monoclinic IGZO (P2/m), substitutional Cr on the Ga site, Ga and Zn ordered in rows, charge +2, spin 1/2, about Cs symmetry, nucleus: O with 1 Cr at 1.76 Å, 1 Ga at 2.02 Å and 1 Zn at 2.12 Å, 1.76 Å from the atom with the most spin, mean of 2 alike / PBEsol on HSE06 geometries / ¹⁷O isotropic hyperfine coupling constant -1.77 MHz / anisotropic ¹⁷O hyperfine coupling constant b (A∥ = a + 2b) -11.0 MHz / ¹⁷O quadrupole coupling constant 5.16 MHz / net spin within the atom's Voronoi cell 0.045 electrons
alpha-quartz SiO2 (P3221), C on Si's site next to Ge on Si's site, charge -1, spin 1/2, about C1 symmetry, nucleus: O with 1 Si at 1.60 Å and 1 Ge at 1.81 Å, 1.81 Å from the atom with the most spin / PBEsol on HSE06 geometries (remark: this charge is never the stable one) / ¹⁷O isotropic hyperfine coupling constant -63.2 MHz / anisotropic ¹⁷O hyperfine coupling constant b (A∥ = a + 2b) -6.14 MHz / ¹⁷O quadrupole coupling constant -5.88 MHz / net spin within the atom's Voronoi cell 0.042 electrons
beta-gallium oxide, Ge–vacancy complex (Ge(Ga)–Vac(Ga)), charge 0, spin 1, on the Ga site with 4 O at a mean 1.84 Å and the Ga site with 4 O at a mean 1.84 Å, about C2h symmetry, nucleus: O with 2 Ga at 1.98 Å, with the most spin, mean of 2 alike / r²SCAN on HSE06 geometries (remark: in a test radical the isotropic part was over 25% off the all-electron value) / ¹⁷O isotropic hyperfine coupling constant -51.3 MHz / anisotropic ¹⁷O hyperfine coupling constant b (A∥ = a + 2b) -66.0 MHz
tetragonal hafnium silicate (I41/amd), substitutional F on the O site, charge 0, spin 1/2, about Cs symmetry, nucleus: O with 1 Si at 1.65 Å and 2 Hf at 2.15 to 2.18 Å, 2.65 Å from the atom with the most spin / r²SCAN on HSE06 geometries (remark: this charge is never the stable one; in a test radical the isotropic part was over 25% off the all-electron value) / ¹⁷O isotropic hyperfine coupling constant -72.0 MHz / anisotropic ¹⁷O hyperfine coupling constant b (A∥ = a + 2b) -10.8 MHz